We ran r²SCAN with HSE06 band edges on Ru2Si in contact with diamond (001) (remark: this method failed its lab check) and found that its electron barrier height is 4.53 eV and its hole barrier height is 0.76 eV.

We ran r²SCAN+rVV10 with HSE06 band edges on the Ta2N (0001) (P-31m)/MoS2 (0001) (R3m) interface (remark: this method failed a lab check: a barrier's change between two metals on one substrate) and found that its electron barrier height is 0.61 eV and its hole barrier height is 0.80 eV.

We ran r²SCAN with HSE06 band edges on Ni2B on AlGaSb2(001) (remark: this method failed its lab check) and found that its electron barrier height is 0.60 eV and its hole barrier height is 0.25 eV.

When Pnma Ni2Ge(001) on P63mc ZnO(11-20) is calculated with r²SCAN+rVV10 with HSE06 band edges (remark: this method failed a lab check: a barrier's change between two metals on one substrate), the electron barrier height is 0.11 eV and the hole barrier height is 2.41 eV.